Simulation summary

Within r2SCAN, Sn1 Tb1 Zn1 (space group P6_3/mmc) is found to have a plasma frequency of 2.31 eV, a rms Fermi velocity of 5.58 ×10⁵ m/s, a resistivity times mean free path of 53.2 ×10⁻¹⁶ Ω m², a lowest plasma frequency of 1.72 eV, a highest plasma frequency of 2.56 eV and a resistivity times mean free path along best axis of 44.0 ×10⁻¹⁶ Ω m².
Within r2SCAN, In4 Sn2 Sr3 (space group C2/m) is found to have a plasma frequency of 1.70 eV, a rms Fermi velocity of 4.07 ×10⁵ m/s, a resistivity times mean free path of 75.1 ×10⁻¹⁶ Ω m², a lowest plasma frequency of 1.41 eV, a highest plasma frequency of 1.85 eV and a resistivity times mean free path along best axis of 65.2 ×10⁻¹⁶ Ω m².
PdAlO2 (space group R-3m) was studied in r2SCAN, where its plasma frequency equals 4.04 eV, its rms Fermi velocity equals 7.69 ×10⁵ m/s, its resistivity times mean free path equals 23.2 ×10⁻¹⁶ Ω m², its lowest plasma frequency equals 1.08 eV, its highest plasma frequency equals 4.88 eV and its resistivity times mean free path along best axis equals 15.9 ×10⁻¹⁶ Ω m².
Within r2SCAN, Cu4 Ga3 Zn2 (space group C2/m) is found to have a plasma frequency of 7.09 eV, a rms Fermi velocity of 9.99 ×10⁵ m/s, a resistivity times mean free path of 10.3 ×10⁻¹⁶ Ω m², a lowest plasma frequency of 6.09 eV, a highest plasma frequency of 7.77 eV and a resistivity times mean free path along best axis of 8.83 ×10⁻¹⁶ Ω m².
In1 Mg1 Sc1 Y1 (space group F-43m) was studied in r2SCAN, where its plasma frequency equals 2.72 eV, its rms Fermi velocity equals 3.24 ×10⁵ m/s and its resistivity times mean free path equals 22.5 ×10⁻¹⁶ Ω m².
Within r2SCAN, Fe4 Pt5 Rh4 (space group I4/m) is found to have a plasma frequency of 3.86 eV, a rms Fermi velocity of 3.31 ×10⁵ m/s, a resistivity times mean free path of 12.9 ×10⁻¹⁶ Ω m², a lowest plasma frequency of 3.75 eV, a highest plasma frequency of 4.08 eV and a resistivity times mean free path along best axis of 10.5 ×10⁻¹⁶ Ω m².
Within r2SCAN, N1 Sn1 Ti2 (space group R3m) is found to have a plasma frequency of 4.50 eV, a rms Fermi velocity of 4.55 ×10⁵ m/s, a resistivity times mean free path of 12.6 ×10⁻¹⁶ Ω m², a lowest plasma frequency of 2.61 eV, a highest plasma frequency of 5.20 eV and a resistivity times mean free path along best axis of 9.71 ×10⁻¹⁶ Ω m².
Within r2SCAN, La5Ru2Ge (space group I4/mcm) is found to have a plasma frequency of 2.36 eV, a rms Fermi velocity of 2.45 ×10⁵ m/s, a resistivity times mean free path of 23.5 ×10⁻¹⁶ Ω m², a lowest plasma frequency of 2.25 eV, a highest plasma frequency of 2.42 eV and a resistivity times mean free path along best axis of 22.8 ×10⁻¹⁶ Ω m².
Within r2SCAN, In3 Mg2 Sn2 (space group P-1) is found to have a plasma frequency of 7.15 eV, a rms Fermi velocity of 10.7 ×10⁵ m/s, a resistivity times mean free path of 10.8 ×10⁻¹⁶ Ω m², a lowest plasma frequency of 6.66 eV, a highest plasma frequency of 7.52 eV and a resistivity times mean free path along best axis of 9.90 ×10⁻¹⁶ Ω m².
Within r2SCAN, Ga4 Ge2 Mg3 (space group P-62m) is found to have a plasma frequency of 5.70 eV, a rms Fermi velocity of 8.37 ×10⁵ m/s, a resistivity times mean free path of 13.6 ×10⁻¹⁶ Ω m², a lowest plasma frequency of 5.65 eV, a highest plasma frequency of 5.73 eV and a resistivity times mean free path along best axis of 13.1 ×10⁻¹⁶ Ω m².
Within r2SCAN, Pt1 Ru1 Ta2 (space group I4/mmm) is found to have a plasma frequency of 6.35 eV, a rms Fermi velocity of 6.30 ×10⁵ m/s, a resistivity times mean free path of 8.14 ×10⁻¹⁶ Ω m², a lowest plasma frequency of 4.95 eV, a highest plasma frequency of 6.95 eV and a resistivity times mean free path along best axis of 6.83 ×10⁻¹⁶ Ω m².
Fe6 Ir1 Pt1 (space group P4/mmm) was studied in r2SCAN, where its plasma frequency equals 5.47 eV, its rms Fermi velocity equals 5.13 ×10⁵ m/s, its resistivity times mean free path equals 11.4 ×10⁻¹⁶ Ω m², its lowest plasma frequency equals 5.36 eV, its highest plasma frequency equals 5.68 eV and its resistivity times mean free path along best axis equals 9.40 ×10⁻¹⁶ Ω m².